Computed values

one S guest atom on free-standing monolayer h-BN containing a four-atom pore (one N site and its three neighbours) whose 6 rim atoms each bear one H; RPBE-D3(0) on r2SCAN+rVV10 geometries (remark: barely checked against measurements); adsorption energy at the most favorable site (isolated-atom reference, positive if exothermic): 1.12 eV; change in adsorption energy from the pristine sheet to the deepest site, negative if more strongly bound: -0.40 eV
hexagonal ruthenium in P6_3/mmc, No. 194, interstitial B paired with Ti substituting for Ru, 96-site supercell; PBEsol on rescaled r2SCAN geometries (remark: not checked against measurements); Eb of the most stable configuration found (Eb > 0 for attraction): 0.173 eV
cubic molybdenum in Im-3m, No. 229, complex of an interstitial C atom and a substitutional P_Mo defect, 108-site supercell, 1.76 Å apart, sharing no host neighbours, C beside 5 Mo; r²SCAN (remark: not checked against measurements; the interaction reaches far, so further shells and periodic images may matter); binding energy (positive for attraction): 0.909 eV
orthorhombic nickel monosilicide in Pnma, No. 62, As–As solute pair (both atoms on Si lattice sites), MnP type structure, 96-site supercell; PBEsol on rescaled r2SCAN geometries (remark: not checked against measurements); Eb of the most stable configuration found (Eb > 0 for attraction): 0.021 eV
single Mo atom on freestanding pristine monolayer PtS2 in the 1T phase; RPBE on r2SCAN+rVV10 geometries (remark: the same calculation in r2SCAN+rVV10 missed its lab check; at its deepest site the atom has taken the place of one Pt, which it pushed off); adsorption energy at the most stable site, relative to the isolated atom (positive = bound): 3.89 eV
cubic aluminum in Fm-3m, No. 225, F_Al–N_i pair (with F off-center), 108-site supercell, 2.74 Å apart, sharing 1 host neighbour, F beside 3 Al, N beside 4 Al; PBEsol on rescaled r2SCAN geometries (remark: not checked against measurements; may include binding to the vacancy beside F; the interaction reaches far, so further shells and periodic images may matter); binding energy (positive for attraction): 0.277 eV
single V atom on freestanding pristine monolayer PtSe2 in the 1T phase; rev-vdW-DF2 on r2SCAN+rVV10 geometries (remark: the same calculation in r2SCAN+rVV10 missed its lab check; at its deepest site the atom has taken the place of one Pt, which it pushed off); adsorption energy at the most stable site, relative to the isolated atom (positive = bound): 4.52 eV
one Zn atom on substrate-free monolayer 1H-WSe2 with a W-centred vacancy including three of its first-shell Se atoms (cut from the top face); rev-vdW-DF2 on r2SCAN+rVV10 geometries (remark: the same calculation in r2SCAN+rVV10 missed its lab check); adsorption energy at the most stable site, relative to the isolated atom (positive = bound): 1.29 eV; ΔETS for atom permeation, referenced to the gas-phase atom: -0.93 eV; relative energy of the deepest site (zero: adatom on pristine sheet): -1.15 eV; energy of the penetration transition state referenced to the adatom on the pristine sheet: -0.79 eV
one Cd atom on free-standing monolayer 1H-WS2 with a vacancy of one W and all its six S neighbours; RPBE on r2SCAN+rVV10 geometries (remark: the same calculation in r2SCAN+rVV10 missed its lab check; the empty opening is metastable); adsorption energy at the most stable site, relative to the isolated atom (positive = bound): 3.21 eV; relative energy of the deepest site (zero: adatom on pristine sheet): -3.36 eV
Rh in Fm-3m, Ti-Ti pair (Ti on Rh's site), 108-site supercell, 3.78 Å apart, on lattice sites 3.81 Å apart, sharing 4 host neighbours; PBEsol on rescaled r2SCAN geometries (remark: the same calculation in r2SCAN missed its lab check on indium's pairs in Cu and Ag; the interaction reaches far, so further shells and periodic images may matter); binding energy (positive for attraction): -0.070 eV
single Cd atom on free-standing ML 1T-TiS2 with a top-bottom S vacancy pair at the shortest possible separation; HSE06+rVV10 on r2SCAN+rVV10 geometries (remark: the same calculation in r2SCAN+rVV10 missed its lab check; the empty opening is metastable); adsorption energy at the most stable site, relative to the isolated atom (positive = bound): 1.11 eV; ΔETS for atom permeation, referenced to the gas-phase atom: 0.93 eV; relative energy of the deepest site (zero: adatom on pristine sheet): -0.74 eV; energy of the penetration transition state referenced to the adatom on the pristine sheet: 1.31 eV
cubic copper in Fm-3m, No. 225, interstitial B paired with Ag substituting for Cu, 108-site supercell, 2.93 Å apart, sharing 3 host neighbours, B beside 6 Cu; r²SCAN (remark: not checked against measurements; the lone B has another site of nearly the same energy); binding energy (positive for attraction): 0.106 eV
one Cd atom on free-standing monolayer 1H-MoTe2 with two Te vacancies, one in each face and as close as they can be; rev-vdW-DF2 on r2SCAN+rVV10 geometries (remark: the same calculation in r2SCAN+rVV10 missed its lab check; at its deepest site the atom has taken the place of one Mo, which it pushed off); adsorption energy at the most stable site, relative to the isolated atom (positive = bound): 0.13 eV; relative energy of the deepest site (zero: adatom on pristine sheet): 0.03 eV
cubic nickel monoaluminide in Pm-3m, No. 221, Mn_Al–C_Ni pair with C off-center, CsCl type structure, 108-site supercell, 3.78 Å apart, on lattice sites 4.75 Å apart, sharing 1 host neighbour, C beside 1 Ni and 4 Al; r²SCAN (remark: not checked against measurements; the lone C has another site of nearly the same energy; may include binding to the vacancy beside C); binding energy (positive for attraction): -0.010 eV